Simulation summary

At the PBE level, the point defect P_O in HT-CoLiO₂ (1 out of 14) shows a calculated widest gap near the Fermi level of 0.649 eV and a calculated gap between filled and empty levels of 0.000 eV.
At the LDA level, the point defect Oᵢ (q = 0) in O₃SiZn (space group C2/m) (periodic cell with 30 atoms) shows a net spin moment of the cell of 2 μB and a largest spin moment on one atom of 0.995 μB.